DFT results

crystal  case  functional  remark  Hf 4f7/2 XPS binding energy referred to the vacuum level of the surface before adsorption and calibrated to a single measured peak [eV]
clean monoclinic HfO₂(-111) surface  surface Hf atom (bonded to 5 O, and to F of the adsorbate; 1.2 Å below the adsorbate-free surface's top heavy atom) beside reacted ClF3 (split into ClF (on O) and 2 × F (on Hf)), coverage 0.76 per nm²  HSE06 ΔSCF on r²SCAN+rVV10 geometries  its lab check passed, but had no case like this; its calibration, in a metal, may not carry over; other products may be lower; less sure for a transition metal in a compound  21.93